Simulation summary

Calculations on Hf5C2Ge2Sn (#160) with PET-MAD-S 1.6 (machine-learned potential) yield a softest optical mode frequency at q = 0 (negative if unstable) of -47.46 1/cm.

With PET-OMat-S (machine-learned potential), we obtain for ordered GaP0.2As0.8 (#160) a softest optical mode frequency at q = 0 (negative if unstable) of 43.39 1/cm.

With PET-OMat-S (machine-learned potential), we obtain for the Ru-Tl compound RuTl3 (#136) a softest optical mode frequency at q = 0 (negative if unstable) of 23.74 1/cm.

With GGA-PBE, we obtain for HfSiC2 (#186) (lattice parameters set to TiSiC2 values) a softest optical mode frequency at q = 0 (negative if unstable) of -44.90 1/cm.

Calculations on Cu3S2Se (P3m1) with PET-MAD-S 1.6 (machine-learned potential) yield a softest optical mode frequency at q = 0 (negative if unstable) of 33.73 1/cm.

Calculations on marcasite-type ruthenium ditelluride with PET-OMat-S (machine-learned potential) yield a softest optical mode frequency at q = 0 (negative if unstable) of 99.55 1/cm.

With GGA-PBEsol, we obtain for TiSiN2O (#9) (under biaxial strain of +1.2% in the (001) plane) a softest optical mode frequency at q = 0 (negative if unstable) of 152.0 1/cm.

With GGA-PBE, we obtain for the Ti-Ir-Al compound TiIr2Al (#123) a softest optical mode frequency at q = 0 (negative if unstable) of 90.11 1/cm.

Calculations on LiCaIn2 (F-43m) with MACE-MPA-0 (machine-learned potential) yield a softest optical mode frequency at q = 0 (negative if unstable) of 113.0 1/cm.

With PET-OMat-S+D3(BJ) (machine-learned potential), we obtain for SrGaGeH (#156) (under biaxial strain of -1% in the (10-10) plane) a softest optical mode frequency at q = 0 (negative if unstable) of 128.1 1/cm.

With GGA-PBE, we obtain for a two-dimensional crystal of niobium disulfide a softest optical mode frequency at q = 0 (negative if unstable) of 206.1 1/cm.

With PET-OMat-S (machine-learned potential), we obtain for KRbVF6 (F-43m) a softest optical mode frequency at q = 0 (negative if unstable) of -69.10 1/cm.

Calculations on the Co-Ni-Ag compound Co2NiAg (#139) with PET-OMat-S (machine-learned potential) yield a softest optical mode frequency at q = 0 (negative if unstable) of 126.2 1/cm.

Calculations on cubic silver oxide (#224) with r²SCAN yield a softest optical mode frequency at q = 0 (negative if unstable) of 45.35 1/cm.

With GFN1-xTB (tight binding), we obtain for PbSi5N8 (#6) a softest optical mode frequency at q = 0 (negative if unstable) of 70.35 1/cm.

Calculations on ZrTaC2 (P4/mmm) (+4.5% shear strain between [001] and [110]) with GGA-PBEsol yield a softest optical mode frequency at q = 0 (negative if unstable) of 187.9 1/cm.

In the lab, unstrained SrTiO3 (Pm-3m) shows an electronic permittivity of 6.2 (from n squared). In the lab, unstrained SrTiO3 (phase not stated) shows a refractive index of 2.38 (4.2 to 300 K). With GGA-PBE, we obtain for strontium titanate (#38) (uniaxial [001] strain of +1.5%) a softest optical mode frequency at q = 0 (negative if unstable) of 93.14 1/cm, a relative permittivity ε_r (electronic contribution, averaged over directions) of 5.730 and a long-wavelength index of refraction (isotropic average) of 2.394.

Calculations on ZrWO5 (zirconium tungsten oxide) (#38) with SevenNet-0 (machine-learned potential) yield a softest optical mode frequency at q = 0 (negative if unstable) of -95.93 1/cm.

With PET-OMat-S (machine-learned potential), we obtain for Ta3V3N4 (P4mm) a softest optical mode frequency at q = 0 (negative if unstable) of 40.66 1/cm.

Calculations on θ-Al2O3 (C2/m) with GGA-PBEsol yield a softest optical mode frequency at q = 0 (negative if unstable) of 185.7 1/cm.

With GGA-PBEsol, we obtain for HfSi2O6 (C2) (remark: doubtful) a softest optical mode frequency at q = 0 (negative if unstable) of 68.64 1/cm.

With r²SCAN, we obtain for WZ indium phosphide (uniaxial [0001] strain of +2%) a softest optical mode frequency at q = 0 (negative if unstable) of 55.81 1/cm.

Calculations on YSc6InN8 (C2/m) with PET-MAD-S 1.6 (machine-learned potential) yield a softest optical mode frequency at q = 0 (negative if unstable) of 127.5 1/cm.

With MACE-MPA-0+D3(BJ) (machine-learned potential), we obtain for LuYAl2O6 (lutetium yttrium aluminum oxide) (#44) a softest optical mode frequency at q = 0 (negative if unstable) of 73.74 1/cm.